[BEEF-vdW on rescaled rev-vdW-DF2 geometries] interstitially dissolved sulfur just under the stepped (10-15) face of ruthenium, 1.0 S nm⁻², minimum-energy site for 2.15 Å ≤ depth ≤ 4.3 Å (remark: the same calculation in rev-vdW-DF2 missed its lab check on pure metals; a host atom moved far off its site; metastable, as a structure with a displaced host atom lies over 1 eV lower): S incorporation energy referenced to gaseous H₂S minus H₂ (negative means exothermic) = 3.58 eV, energy relative to the adsorbed state S* = 6.17 eV
[r2SCAN+rVV10 on rescaled rev-vdW-DF2 geometries] subsurface B_i in Rh(110), 1.6 × 10¹⁴ B atoms/cm², most stable position down to a depth of 2.15 Å (remark: the same calculation in rev-vdW-DF2 missed its lab check on pure metals; a host atom moved far off its site): incorporation energy of B with μ_B = E(BH₃) − 3/2 E(H₂) (gas-phase molecules, negative when exothermic) = -1.38 eV, energy relative to the adsorbed state B* = 0.53 eV
[r2SCAN+rVV10 on rescaled rev-vdW-DF2 geometries] subsurface interstitial H under the W(110) surface, 1.8 H atoms/nm², most stable site 2.15 to 4.3 Å deep: E_abs(H) vs. ½ H₂(g) (exothermic if < 0) = 0.92 eV
[rev-vdW-DF2] subsurface interstitial S under the Ta(110) surface, 1.6 S atoms/nm², most stable site up to 2.15 Å deep (remark: this method missed its lab check on pure metals; a host atom moved far off its site): S incorporation energy referenced to gaseous H₂S minus H₂ (negative means exothermic) = -0.35 eV, energy relative to the adsorbed state S* = 3.11 eV